Simulation summary

Crystal	Case	Functional	d(Si-Ge) of the new bond, product [Å]	d(H-Si) of the new bond, product [Å]
2×1 reconstruction of the clean Si(001) surface	reaction Si2H6(g) → Si2H5* + H* (dissociative adsorption; Si2H5 goes to the Ge atom and H to the Si atom) at the two atoms of one dimer (bare Si and bare Ge), slab model with a 2.36 nm² lateral cell	r2SCAN+rVV10	2.38	1.49